{"formula": "Cd₃S₂Te₄Zn₃", "sg": "Cm", "case": "(001) biaxial strain, ε = +1.5%", "xc": "HSE06", "longest S–neighbour distance in the first coordination sphere [Å]": 2.684, "relative change in the (001) interplanar spacing [%]": -0.977}